Computed values

DFT (r2SCAN) gives In at the Σ9 (111)/(-1-15) asymmetric [1-10] tilt boundary of an fcc Cu bicrystal (one solute per 1.00 nm² of boundary area) (remark: only its sign was checked against measurements) a ΔW<sub>sep</sub> per solute atom (Rice-Wang), solute at the most stable site of either fracture surface, negative for embrittlement of -0.64 eV and a change in ideal work of separation per area, solute in its most stable free-surface site on either side of -0.10 J m⁻².

DFT (r2SCAN) gives V in bcc Mo at the Σ = 3 symmetric tilt boundary, GB plane (112), rotation axis [1-10] (one solute per 0.73 nm² of boundary area) (remark: only its sign was checked against measurements) a ΔW<sub>sep</sub> per solute atom (Rice-Wang), solute at the most stable site of either fracture surface, negative for embrittlement of -0.17 eV and a change in ideal work of separation per area, solute in its most stable free-surface site on either side of -0.04 J m⁻².

DFT (r2SCAN) predicts that N at the Σ7 (321)[-111] symmetric tilt grain boundary in bcc W (one solute atom per 0.94 nm²) (remark: only its sign was checked against measurements) has a ΔW<sub>sep</sub> per solute atom (Rice-Wang), solute at the most stable site of either fracture surface, negative for embrittlement of -1.22 eV and a change in ideal work of separation per area, solute in its most stable free-surface site on either side of -0.21 J m⁻².

DFT (PBEsol) gives P substituting for Si at the coincidence interface of tetragonal MoSi<sub>2</sub>(110) with β-Si<sub>3</sub>N<sub>4</sub>(0001) (A = 0.53 nm² per solute, coincidence lattice of 3:1 surface meshes, azimuthal rotation 29.9°, Si<sub>3</sub>N<sub>4</sub> strained by 3.1% and 2.8%) (remark: the same calculation in r2SCAN missed its lab check; an idealized interface, with no sites tried inside the Si3N4; the fracture surfaces are metastable) a Rice-Wang embrittlement energy per solute atom, signed negative for embrittlers and positive for cohesion enhancers, solute ending up on the MoSi<sub>2</sub> fracture surface of 0.29 eV.